Simulation summary

MACE-MPA-0 (machine-learned potential) run on hexagonal Ni₂Cu₃Al₃ (P6̄2m) finished: elastic stiffness coefficient c44 = 63.25 GPa, Voigt-Reuss-Hill Poisson ratio ν_VRH = 0.308, polycrystalline longitudinal sound velocity = 5.583 km/s, transverse sound velocity v_t of the polycrystalline aggregate = 2.939 km/s, Debye temperature (elastic) = 420.1 K
PET-OMat-S (machine-learned potential) run on tetragonal ScFeSi (P4/nmm) finished: elastic stiffness coefficient c44 = 43.07 GPa, Voigt-Reuss-Hill Poisson ratio ν_VRH = 0.283, polycrystalline longitudinal sound velocity = 6.317 km/s, transverse sound velocity v_t of the polycrystalline aggregate = 3.475 km/s, Debye temperature (elastic) = 461.0 K
EAM (force field) run on rhombohedral Ti₇Co₆ (R3̄m) (remark: doubtful: it relaxed to a cell whose proportions differ from the given one's by over 8%) finished: elastic stiffness coefficient c44 = 26.65 GPa, Voigt-Reuss-Hill Poisson ratio ν_VRH = 0.357, polycrystalline longitudinal sound velocity = 5.705 km/s, transverse sound velocity v_t of the polycrystalline aggregate = 2.691 km/s, Debye temperature (elastic) = 370.3 K
PET-OMat-S+D3(BJ) (machine-learned potential) run on LaAuPH (P3m1) finished: elastic stiffness coefficient c44 = 58.54 GPa, Voigt-Reuss-Hill Poisson ratio ν_VRH = 0.269, polycrystalline longitudinal sound velocity = 4.201 km/s, transverse sound velocity v_t of the polycrystalline aggregate = 2.362 km/s, Debye temperature (elastic) = 303.5 K